Relaxed structures from a DFT study of Co(tmeda)Cl2 adsorbed on Si-terminated CoSi2(111) precovered with 5.4 CH3 per nm²

They can include metastable forms and reference structures, such as a clean host or a free molecule. Learned potentials proposed many of the starting structures, and made any amorphous part.

A slab (C14Cl2Co49H40N2Si96, net moment 1.4 μB), relaxed in rev-vdW-DF2 with the first 72 atoms held:
203
Lattice="13.1029 0 0 -6.5515 11.3475 0 0 0 30" pbc="T T F"
Si 4.368 0 6
Si 10.919 0 6
Si 1.092 1.891 6
Si 7.643 1.891 6
Si -2.184 3.783 6
Si 4.368 3.783 6
Si 1.092 5.674 6
Si 7.643 5.674 6
Si -2.184 7.565 6
Si 4.368 7.565 6
Si -5.46 9.456 6
Si 1.092 9.456 6
Co 2.184 0 6.772
Co 8.735 0 6.772
Co -1.092 1.891 6.772
Co 5.46 1.891 6.772
Co 2.184 3.783 6.772
Co 8.735 3.783 6.772
Co -1.092 5.674 6.772
Co 5.459 5.674 6.772
Co -4.368 7.565 6.772
Co 2.184 7.565 6.772
Co -1.092 9.456 6.772
Co 5.459 9.456 6.772
Si 0 0 7.544
Si 6.551 0 7.544
Si 3.276 1.891 7.544
Si 9.827 1.891 7.544
Si 0 3.783 7.544
Si 6.551 3.783 7.544
Si -3.276 5.674 7.544
Si 3.276 5.674 7.544
Si 0 7.565 7.544
Si 6.551 7.565 7.544
Si -3.276 9.456 7.544
Si 3.276 9.456 7.544
Si 2.184 0 9.088
Si 8.735 0 9.088
Si -1.092 1.891 9.088
Si 5.46 1.891 9.088
Si 2.184 3.783 9.088
Si 8.735 3.783 9.088
Si -1.092 5.674 9.088
Si 5.459 5.674 9.088
Si -4.368 7.565 9.088
Si 2.184 7.565 9.088
Si -1.092 9.456 9.088
Si 5.459 9.456 9.088
Co 0 0 9.861
Co 6.551 0 9.861
Co 3.276 1.891 9.861
Co 9.827 1.891 9.861
Co 0 3.783 9.861
Co 6.551 3.783 9.861
Co -3.276 5.674 9.861
Co 3.276 5.674 9.861
Co 0 7.565 9.861
Co 6.551 7.565 9.861
Co -3.276 9.456 9.861
Co 3.276 9.456 9.861
Si 4.368 0 10.633
Si 10.919 0 10.633
Si 1.092 1.891 10.633
Si 7.643 1.891 10.633
Si -2.184 3.783 10.633
Si 4.368 3.783 10.633
Si 1.092 5.674 10.633
Si 7.643 5.674 10.633
Si -2.184 7.565 10.633
Si 4.368 7.565 10.633
Si -5.46 9.456 10.633
Si 1.092 9.456 10.633
Si 3.276 1.871 12.133
Si 9.834 1.867 12.136
Si 0.009 3.762 12.143
Si 6.545 3.756 12.135
Si 3.273 5.653 12.136
Si 0.014 7.546 12.138
Si 6.554 7.543 12.135
Si -3.266 9.44 12.134
Si 3.284 9.431 12.132
Si 0.004 11.33 12.132
Si 6.564 11.322 12.133
Si 9.837 5.651 12.151
Co 1.101 1.863 13.028
Co 7.651 1.863 13.021
Co 4.362 3.752 13.023
Co 10.932 3.752 13.032
Co 1.097 5.648 13.033
Co 7.648 5.64 13.005
Co -2.166 7.539 13.001
Co 4.377 7.535 13.017
Co 1.108 9.43 13.013
Co 7.662 9.42 13.001
Co -2.174 11.32 13.018
Co 4.387 11.311 13.012
Si 5.453 1.879 13.541
Si 12.012 1.868 13.544
Si 8.725 3.765 13.543
Si 5.451 5.654 13.533
Si -4.36 7.55 13.536
Si 2.189 7.556 13.549
Si -1.08 9.45 13.534
Si 5.472 9.435 13.539
Si -4.363 11.329 13.539
Si 2.186 11.332 13.527
Si 2.182 3.777 13.565
Si -1.08 5.679 13.574
Si 10.48 0.673 15.247
Si -2.596 4.502 15.211
Si 3.934 0.724 15.312
Si 0.665 2.604 15.254
Si 7.174 2.611 15.283
Si 3.917 4.516 15.323
Si 0.691 6.42 15.319
Si 7.193 6.373 15.262
Si -2.556 8.284 15.276
Si 3.95 8.3 15.31
Si -5.842 10.122 15.272
Si 0.669 10.193 15.31
Co 1.736 0.727 15.61
Co 8.306 0.758 15.59
Co 4.998 2.641 15.598
Co 8.315 4.504 15.649
Co 5.021 6.418 15.592
Co -4.755 8.248 15.635
Co 1.762 8.328 15.606
Co -1.522 10.204 15.596
Co 5.068 10.197 15.615
Co 11.539 2.599 15.663
Co 1.717 4.513 15.662
Co -1.503 6.379 15.719
Si -0.411 0.714 16.521
Si 9.38 2.62 16.538
Si 9.407 6.372 16.464
Si 6.117 0.756 16.628
Si 2.835 2.618 16.64
Si -0.42 4.449 16.646
Si 6.105 4.524 16.622
Si 2.854 6.434 16.629
Si -0.411 8.331 16.636
Si 6.132 8.298 16.626
Si -3.701 10.194 16.625
Si 2.859 10.208 16.63
Co -1.613 3.216 18.122
C 6.189 0.752 18.529
C 2.854 2.571 18.538
C 6.205 4.531 18.519
C 2.923 6.436 18.529
C 6.22 8.297 18.529
C -0.426 8.361 18.538
C -3.781 10.138 18.521
C 2.97 10.203 18.523
Cl -0.531 1.047 18.708
Cl 9.268 2.481 18.731
H 6.997 3.843 18.85
H 3.738 9.485 18.843
H 7.108 0.256 18.87
H 6.201 1.783 18.909
H 3.637 1.888 18.899
H 1.881 2.221 18.912
H 3.058 3.575 18.938
H 6.461 5.541 18.871
H 3.751 5.807 18.885
H 3.079 7.459 18.898
H 0.338 7.686 18.948
H 7.128 7.772 18.864
H -1.413 8.058 18.919
H -3.44 9.159 18.891
H 6.257 9.332 18.902
H -0.217 9.379 18.899
H -4.816 10.299 18.854
H 3.266 11.196 18.892
H 5.324 0.228 18.959
H 5.254 4.221 18.976
H 1.989 6.054 18.957
H 5.343 7.797 18.965
H 2.009 9.915 18.977
H -3.156 10.924 18.969
H -0.001 5.522 19.105
H -2.283 5.849 19.26
H 0.801 4.077 19.781
C 0.007 4.816 19.941
N -1.31 4.135 20.002
C -2.342 5.191 20.138
H 9.757 4.753 20.168
H 0.201 5.37 20.882
H -0.442 2.559 21.079
H -2.167 5.788 21.054
H 8.325 1.375 21.184
C -1.245 3.29 21.246
N 10.417 1.207 21.345
H 2.392 11.06 21.343
H 9.698 3.152 21.448
H 12.427 0.613 21.641
H 4.696 10.644 21.55
C 9.077 0.749 21.685
C 10.593 2.594 21.757
C 11.41 0.317 21.928
H -0.898 3.969 22.049
H 8.886 0.78 22.783
H 10.618 2.659 22.873
H 11.351 0.294 23.042

A slab (C14Cl2Co49H40N2Si96, net moment 1.4 μB), relaxed in rev-vdW-DF2 with the first 72 atoms held:
203
Lattice="13.1029 0 0 -6.5515 11.3475 0 0 0 30" pbc="T T F"
Si 4.368 0 6
Si 10.919 0 6
Si 1.092 1.891 6
Si 7.643 1.891 6
Si -2.184 3.783 6
Si 4.368 3.783 6
Si 1.092 5.674 6
Si 7.643 5.674 6
Si -2.184 7.565 6
Si 4.368 7.565 6
Si -5.46 9.456 6
Si 1.092 9.456 6
Co 2.184 0 6.772
Co 8.735 0 6.772
Co -1.092 1.891 6.772
Co 5.46 1.891 6.772
Co 2.184 3.783 6.772
Co 8.735 3.783 6.772
Co -1.092 5.674 6.772
Co 5.459 5.674 6.772
Co -4.368 7.565 6.772
Co 2.184 7.565 6.772
Co -1.092 9.456 6.772
Co 5.459 9.456 6.772
Si 0 0 7.544
Si 6.551 0 7.544
Si 3.276 1.891 7.544
Si 9.827 1.891 7.544
Si 0 3.783 7.544
Si 6.551 3.783 7.544
Si -3.276 5.674 7.544
Si 3.276 5.674 7.544
Si 0 7.565 7.544
Si 6.551 7.565 7.544
Si -3.276 9.456 7.544
Si 3.276 9.456 7.544
Si 2.184 0 9.088
Si 8.735 0 9.088
Si -1.092 1.891 9.088
Si 5.46 1.891 9.088
Si 2.184 3.783 9.088
Si 8.735 3.783 9.088
Si -1.092 5.674 9.088
Si 5.459 5.674 9.088
Si -4.368 7.565 9.088
Si 2.184 7.565 9.088
Si -1.092 9.456 9.088
Si 5.459 9.456 9.088
Co 0 0 9.861
Co 6.551 0 9.861
Co 3.276 1.891 9.861
Co 9.827 1.891 9.861
Co 0 3.783 9.861
Co 6.551 3.783 9.861
Co -3.276 5.674 9.861
Co 3.276 5.674 9.861
Co 0 7.565 9.861
Co 6.551 7.565 9.861
Co -3.276 9.456 9.861
Co 3.276 9.456 9.861
Si 4.368 0 10.633
Si 10.919 0 10.633
Si 1.092 1.891 10.633
Si 7.643 1.891 10.633
Si -2.184 3.783 10.633
Si 4.368 3.783 10.633
Si 1.092 5.674 10.633
Si 7.643 5.674 10.633
Si -2.184 7.565 10.633
Si 4.368 7.565 10.633
Si -5.46 9.456 10.633
Si 1.092 9.456 10.633
Si 3.276 1.871 12.133
Si 9.835 1.868 12.136
Si 0.009 3.763 12.143
Si 6.545 3.756 12.135
Si 3.274 5.653 12.136
Si 0.014 7.546 12.138
Si 6.555 7.543 12.135
Si -3.266 9.44 12.134
Si 3.285 9.431 12.132
Si 0.004 11.33 12.132
Si 6.564 11.322 12.133
Si 9.838 5.651 12.151
Co 1.102 1.863 13.028
Co 7.653 1.863 13.021
Co 4.363 3.752 13.023
Co 10.933 3.753 13.032
Co 1.098 5.648 13.033
Co 7.649 5.64 13.005
Co -2.165 7.54 13.001
Co 4.378 7.534 13.017
Co -5.44 9.42 13
Co 1.109 9.431 13.013
Co -2.173 11.32 13.018
Co 4.387 11.311 13.012
Si 5.454 1.879 13.542
Si 12.012 1.868 13.543
Si 8.726 3.766 13.544
Si 5.452 5.654 13.533
Si -4.359 7.55 13.536
Si 2.19 7.557 13.549
Si 5.473 9.435 13.539
Si -1.079 9.45 13.534
Si -4.362 11.329 13.538
Si 2.187 11.333 13.527
Si 2.183 3.777 13.564
Si -1.079 5.679 13.574
Si 10.481 0.673 15.247
Si -2.595 4.502 15.212
Si 3.936 0.724 15.312
Si 0.667 2.604 15.253
Si 7.175 2.611 15.284
Si 3.918 4.516 15.323
Si 0.692 6.42 15.319
Si 7.195 6.372 15.262
Si -2.555 8.284 15.276
Si 3.952 8.3 15.31
Si -5.841 10.122 15.272
Si 0.671 10.193 15.311
Co 1.738 0.727 15.609
Co 8.308 0.759 15.591
Co 5 2.641 15.598
Co 5.023 6.417 15.592
Co -4.754 8.248 15.635
Co 1.763 8.328 15.606
Co -1.521 10.204 15.596
Co 5.069 10.196 15.615
Co 11.541 2.598 15.663
Co 1.718 4.513 15.661
Co 8.316 4.503 15.651
Co -1.502 6.379 15.72
Si -0.409 0.713 16.52
Si 9.383 2.619 16.542
Si 9.408 6.372 16.465
Si 6.119 0.756 16.628
Si 2.836 2.619 16.64
Si -0.418 4.449 16.645
Si 6.106 4.524 16.623
Si 2.855 6.434 16.629
Si -0.41 8.332 16.637
Si 6.134 8.298 16.626
Si -3.7 10.194 16.625
Si 2.861 10.207 16.63
Co -1.61 3.217 18.122
C 6.191 0.755 18.53
C 2.855 2.571 18.538
C 6.207 4.531 18.52
C 2.927 6.437 18.528
C 6.223 8.297 18.529
C -0.424 8.366 18.538
C -3.778 10.138 18.521
C 2.972 10.203 18.523
Cl -0.528 1.047 18.703
Cl 9.272 2.48 18.74
H 3.739 9.483 18.843
H 7.108 0.255 18.872
H 6.207 1.787 18.908
H 3.634 1.885 18.899
H 1.88 2.225 18.912
H 3.062 3.575 18.938
H 7.002 3.847 18.85
H 6.46 5.543 18.871
H 3.745 5.797 18.885
H 3.099 7.459 18.895
H 7.133 7.775 18.863
H -1.406 8.05 18.921
H -3.438 9.158 18.89
H 6.259 9.332 18.902
H -0.229 9.387 18.895
H -4.813 10.299 18.854
H 3.271 11.196 18.89
H 5.324 0.235 18.961
H 5.258 4.218 18.978
H 1.987 6.072 18.958
H 0.35 7.704 18.95
H 5.348 7.796 18.966
H 2.012 9.918 18.977
H -3.152 10.923 18.968
H -0.013 5.544 19.09
H -2.298 5.843 19.265
H 0.812 4.107 19.757
C 0.011 4.837 19.925
N -1.297 4.141 19.999
C -2.339 5.186 20.145
H 9.766 4.738 20.19
H 0.208 5.392 20.865
H -0.398 2.579 21.069
H -2.158 5.787 21.058
H 8.395 1.317 21.195
C -1.21 3.298 21.241
N 10.49 1.19 21.35
H 2.495 11.015 21.36
H 9.736 3.123 21.452
H 12.512 0.637 21.644
H 4.807 10.645 21.557
C 9.161 0.708 21.697
C 10.642 2.581 21.759
C 11.501 0.321 21.933
H -0.868 3.981 22.043
H 8.972 0.741 22.795
H 10.67 2.65 22.875
H 11.446 0.299 23.047

A slab (C14Cl2Co49H40N2Si96, net moment 1.1 μB), relaxed in rev-vdW-DF2 with the first 72 atoms held:
203
Lattice="13.1029 0 0 -6.5515 11.3475 0 0 0 30" pbc="T T F"
Si 4.368 0 6
Si 10.919 0 6
Si 1.092 1.891 6
Si 7.643 1.891 6
Si -2.184 3.783 6
Si 4.368 3.783 6
Si 1.092 5.674 6
Si 7.643 5.674 6
Si -2.184 7.565 6
Si 4.368 7.565 6
Si -5.46 9.456 6
Si 1.092 9.456 6
Co 2.184 0 6.772
Co 8.735 0 6.772
Co -1.092 1.891 6.772
Co 5.46 1.891 6.772
Co 2.184 3.783 6.772
Co 8.735 3.783 6.772
Co -1.092 5.674 6.772
Co 5.459 5.674 6.772
Co -4.368 7.565 6.772
Co 2.184 7.565 6.772
Co -1.092 9.456 6.772
Co 5.459 9.456 6.772
Si 0 0 7.544
Si 6.551 0 7.544
Si 3.276 1.891 7.544
Si 9.827 1.891 7.544
Si 0 3.783 7.544
Si 6.551 3.783 7.544
Si -3.276 5.674 7.544
Si 3.276 5.674 7.544
Si 0 7.565 7.544
Si 6.551 7.565 7.544
Si -3.276 9.456 7.544
Si 3.276 9.456 7.544
Si 2.184 0 9.088
Si 8.735 0 9.088
Si -1.092 1.891 9.088
Si 5.46 1.891 9.088
Si 2.184 3.783 9.088
Si 8.735 3.783 9.088
Si -1.092 5.674 9.088
Si 5.459 5.674 9.088
Si -4.368 7.565 9.088
Si 2.184 7.565 9.088
Si -1.092 9.456 9.088
Si 5.459 9.456 9.088
Co 0 0 9.861
Co 6.551 0 9.861
Co 3.276 1.891 9.861
Co 9.827 1.891 9.861
Co 0 3.783 9.861
Co 6.551 3.783 9.861
Co -3.276 5.674 9.861
Co 3.276 5.674 9.861
Co 0 7.565 9.861
Co 6.551 7.565 9.861
Co -3.276 9.456 9.861
Co 3.276 9.456 9.861
Si 4.368 0 10.633
Si 10.919 0 10.633
Si 1.092 1.891 10.633
Si 7.643 1.891 10.633
Si -2.184 3.783 10.633
Si 4.368 3.783 10.633
Si 1.092 5.674 10.633
Si 7.643 5.674 10.633
Si -2.184 7.565 10.633
Si 4.368 7.565 10.633
Si -5.46 9.456 10.633
Si 1.092 9.456 10.633
Si 3.251 1.89 12.135
Si -0.025 3.795 12.138
Si 6.531 3.751 12.144
Si 3.25 5.671 12.137
Si 9.798 5.671 12.137
Si 6.525 7.546 12.142
Si -0.021 7.591 12.143
Si -3.302 9.452 12.136
Si -6.543 11.345 12.137
Si -0.014 11.344 12.15
Si 9.79 1.883 12.155
Si 3.238 9.457 12.156
Co 4.362 11.344 12.888
Co 1.053 1.902 12.996
Co 4.327 3.771 13.019
Co 10.873 3.78 13.009
Co 7.599 5.646 13.02
Co 1.049 5.695 13.017
Co -2.228 7.572 13.017
Co 4.322 7.561 13.016
Co 7.603 9.442 12.995
Co -2.232 11.346 12.997
Co 7.624 1.847 13.069
Co 1.07 9.493 13.072
Si 11.986 1.884 13.526
Si 2.156 3.799 13.532
Si -1.12 5.683 13.527
Si 5.433 5.661 13.538
Si 8.705 7.547 13.532
Si 5.435 9.46 13.532
Si -4.395 11.346 13.538
Si 5.432 1.883 13.556
Si 8.71 3.772 13.562
Si 2.159 7.571 13.561
Si -1.123 9.462 13.553
Si 2.276 11.344 13.697
Si 4.962 11.342 15.159
Si 1.817 1.93 15.263
Si 8.375 1.899 15.31
Si -1.399 3.821 15.265
Si 5.127 3.779 15.323
Si 1.881 5.678 15.322
Si 8.432 5.663 15.324
Si 5.154 7.514 15.276
Si -1.426 7.557 15.316
Si -4.743 9.407 15.267
Si 1.823 9.435 15.314
Si -1.519 11.341 15.275
Co 2.964 3.781 15.615
Co 6.272 5.648 15.614
Co -0.281 5.69 15.599
Co -3.59 7.565 15.616
Co -0.377 1.868 15.671
Co 6.205 1.865 15.675
Co 9.542 3.765 15.66
Co 2.993 7.576 15.657
Co -0.348 9.474 15.67
Co 6.167 9.475 15.685
Co -3.685 11.344 15.667
Co 2.868 11.341 16.04
Si 0.696 -0.001 16.4
Si 10.576 1.9 16.534
Si 0.649 11.343 16.545
Si 4.012 1.892 16.634
Si 0.77 3.79 16.61
Si 7.326 3.777 16.637
Si -2.474 5.68 16.627
Si 4.078 5.669 16.648
Si 0.768 7.563 16.632
Si 7.317 7.558 16.631
Si 4.02 9.441 16.56
Si -2.541 9.454 16.636
C 3.966 1.83 18.535
C 7.393 3.615 18.531
C 0.653 3.708 18.504
C -2.504 5.636 18.53
C 4.045 5.711 18.545
C 7.198 7.643 18.517
C 0.809 7.674 18.516
C -2.585 9.517 18.536
H 7.972 2.707 18.766
H -0.397 3.553 18.794
H 6.159 7.823 18.829
H 1.485 8.491 18.808
H 5.311 11.04 18.842
H 4.759 1.164 18.907
H 2.997 1.438 18.881
H 1.252 2.868 18.886
H -2.465 4.593 18.88
H 3.142 5.214 18.929
H -3.424 6.1 18.914
H -1.64 6.177 18.943
H 4.048 6.744 18.922
H -0.19 7.886 18.925
H 7.811 8.47 18.905
H -3.553 9.909 18.882
H -1.788 10.18 18.907
H 4.113 2.833 18.963
H 6.386 3.507 18.959
H 7.887 4.481 18.995
H 1.008 4.636 18.974
H 4.924 5.192 18.955
H 7.535 6.707 18.988
H 1.196 6.755 18.978
H -2.439 8.515 18.968
H -0.101 0.992 19.327
H 10.308 1.231 19.447
H 2.071 11.256 19.356
C 12.491 0.072 19.66
H 6.671 10.652 19.938
H 7.252 0.556 20.32
H 1.094 10.141 20.345
C 1.512 11.152 20.297
C 10.658 1.432 20.473
H 11.148 2.424 20.465
N 11.636 0.368 20.838
H 8.725 2.115 21.19
Co 3.992 10.101 21.343
N 8.962 0.001 21.468
C 9.513 1.386 21.452
Cl 2.719 8.352 21.458
H -0.041 1.737 21.628
Cl 5.774 8.956 21.77
C 12.507 0.837 21.948
H 0.1 0.032 22.207
H 9.859 1.62 22.469
H 1.208 10.135 22.702
C 1.624 11.147 22.709
H 7.365 0.548 22.764
H 11.904 1.075 22.832
H 2.286 11.255 23.578

A slab (C14Cl2Co49H40N2Si96, net moment 1.6 μB), relaxed in rev-vdW-DF2 with the first 72 atoms held:
203
Lattice="13.1029 0 0 -6.5515 11.3475 0 0 0 30" pbc="T T F"
Si 4.368 0 6
Si 10.919 0 6
Si 1.092 1.891 6
Si 7.643 1.891 6
Si -2.184 3.783 6
Si 4.368 3.783 6
Si 1.092 5.674 6
Si 7.643 5.674 6
Si -2.184 7.565 6
Si 4.368 7.565 6
Si -5.46 9.456 6
Si 1.092 9.456 6
Co 2.184 0 6.772
Co 8.735 0 6.772
Co -1.092 1.891 6.772
Co 5.46 1.891 6.772
Co 2.184 3.783 6.772
Co 8.735 3.783 6.772
Co -1.092 5.674 6.772
Co 5.459 5.674 6.772
Co -4.368 7.565 6.772
Co 2.184 7.565 6.772
Co -1.092 9.456 6.772
Co 5.459 9.456 6.772
Si 0 0 7.544
Si 6.551 0 7.544
Si 3.276 1.891 7.544
Si 9.827 1.891 7.544
Si 0 3.783 7.544
Si 6.551 3.783 7.544
Si -3.276 5.674 7.544
Si 3.276 5.674 7.544
Si 0 7.565 7.544
Si 6.551 7.565 7.544
Si -3.276 9.456 7.544
Si 3.276 9.456 7.544
Si 2.184 0 9.088
Si 8.735 0 9.088
Si -1.092 1.891 9.088
Si 5.46 1.891 9.088
Si 2.184 3.783 9.088
Si 8.735 3.783 9.088
Si -1.092 5.674 9.088
Si 5.459 5.674 9.088
Si -4.368 7.565 9.088
Si 2.184 7.565 9.088
Si -1.092 9.456 9.088
Si 5.459 9.456 9.088
Co 0 0 9.861
Co 6.551 0 9.861
Co 3.276 1.891 9.861
Co 9.827 1.891 9.861
Co 0 3.783 9.861
Co 6.551 3.783 9.861
Co -3.276 5.674 9.861
Co 3.276 5.674 9.861
Co 0 7.565 9.861
Co 6.551 7.565 9.861
Co -3.276 9.456 9.861
Co 3.276 9.456 9.861
Si 4.368 0 10.633
Si 10.919 0 10.633
Si 1.092 1.891 10.633
Si 7.643 1.891 10.633
Si -2.184 3.783 10.633
Si 4.368 3.783 10.633
Si 1.092 5.674 10.633
Si 7.643 5.674 10.633
Si -2.184 7.565 10.633
Si 4.368 7.565 10.633
Si -5.46 9.456 10.633
Si 1.092 9.456 10.633
Si 9.828 1.866 12.128
Si 6.55 3.747 12.139
Si 0.006 3.756 12.139
Si 3.279 5.643 12.148
Si 9.829 5.649 12.127
Si -0.006 7.543 12.131
Si 6.569 7.55 12.135
Si 3.279 9.433 12.131
Si -3.261 9.452 12.133
Si -6.524 11.341 12.137
Si -0.008 11.325 12.132
Si 3.288 1.873 12.152
Co 7.64 1.847 13.018
Co 1.114 1.878 13.048
Co 10.923 3.744 13.007
Co 1.096 5.64 13.011
Co 7.654 5.637 13.006
Co -2.182 7.537 13.01
Co 4.384 7.53 13.005
Co 1.093 9.418 13.006
Co -5.427 9.45 13.024
Co 4.391 11.314 12.989
Co 4.374 3.757 13.051
Co -2.171 11.33 13.055
Si 12.018 1.877 13.534
Si 8.733 3.754 13.524
Si -1.101 5.656 13.519
Si 5.471 5.664 13.548
Si 2.174 7.546 13.525
Si 8.737 7.557 13.521
Si -1.095 9.44 13.544
Si 5.483 9.447 13.508
Si 2.196 11.319 13.505
Si 2.199 0.015 13.594
Si 5.458 1.885 13.598
Si 2.173 3.784 13.593
Si 7.25 6.397 15.229
Si 3.93 8.295 15.201
Si 10.515 0.709 15.264
Si 0.646 2.628 15.338
Si 7.242 2.577 15.291
Si 3.942 4.506 15.258
Si 10.478 4.5 15.282
Si 0.621 6.373 15.276
Si -2.639 8.297 15.293
Si 0.672 10.149 15.28
Si -5.861 10.241 15.287
Si 3.965 0.73 15.357
Co 8.33 0.71 15.552
Co 11.568 2.631 15.592
Co 8.287 4.514 15.583
Co -1.562 6.42 15.564
Co 1.752 8.256 15.617
Co 8.261 8.322 15.584
Co -1.53 10.187 15.613
Co 5.043 10.167 15.57
Co 1.775 0.787 15.713
Co 5.05 2.655 15.741
Co 1.759 4.534 15.73
Co 5.055 6.429 15.687
Si 6.122 8.332 16.52
Si 6.194 0.687 16.625
Si 12.624 0.731 16.627
Si 9.397 2.621 16.604
Si 2.863 2.682 16.641
Si -0.488 4.544 16.625
Si 6.174 4.529 16.577
Si 2.86 6.448 16.585
Si 9.377 6.421 16.604
Si -0.455 8.295 16.604
Si 2.86 10.186 16.556
Si -3.724 10.156 16.652
Co 4.628 6.314 18.054
H 3.704 0.658 18.322
C 2.898 10.055 18.449
C 6.549 0.394 18.479
C 12.302 0.523 18.495
C 9.371 2.595 18.502
C -0.749 4.612 18.517
C 9.323 6.411 18.504
C -0.498 8.225 18.503
C -3.842 9.887 18.548
H 0.886 11.11 18.517
H 11.298 0.108 18.589
H -1.656 5.196 18.708
H -4.212 8.873 18.73
H 3.802 9.505 18.738
H 1.352 1.253 18.796
H 4.901 1.893 18.788
N 2.948 2.57 18.782
Cl 6.563 4.735 18.785
H 2.044 5.095 18.805
H 8.376 6.848 18.849
Cl 5.984 8.204 18.783
H 2.025 9.497 18.797
H 9.77 1.649 18.888
H 8.346 2.728 18.87
H 9.987 3.409 18.906
H -0.909 3.609 18.936
H 9.358 5.382 18.884
H -2.945 6.981 18.93
H -0.151 7.246 18.86
H -1.529 8.368 18.856
H 6.788 1.322 19.017
C 3.915 1.486 19.001
H 4.429 3.99 18.993
H 0.12 9.011 18.957
H -4.564 10.582 19.001
H 2.899 11.032 18.95
H 6.435 11.144 18.958
H -0.811 11.212 19
H -0.776 1.467 19.055
H 0.904 2.948 19.097
H 0.072 5.101 19.054
H -2.878 10.005 19.062
H 2.006 7.436 19.246
C 1.64 2.171 19.307
C 3.518 3.708 19.529
C 2.651 4.93 19.707
N 3.524 6.121 19.873
H 3.863 1.138 20.048
C 2.645 7.278 20.12
H 3.256 8.17 20.287
H 1.704 1.992 20.396
H 3.83 3.317 20.515
H 1.98 4.837 20.585
H 5.102 5.144 20.931
H 2.014 7.098 21.013
C 4.4 5.974 21.06
H 4.981 6.898 21.18
H 3.789 5.809 21.968
